compound  theory  result
Ti<sub>3</sub>Ge (110) on a WC (11-20) substrate, coincidence cell 2  r²SCAN+rVV10  interfacial work of separation 4.49 J/m^2; minimum interfacial distance 1.96 angstrom; contact potential difference -1.17 eV
HfO<sub>2</sub> (010) (Pbca) on a TaON (100) substrate  r²SCAN+rVV10  interfacial work of separation 3.39 J/m^2; minimum interfacial distance 1.96 angstrom; interfacial dipole shift -0.758 eV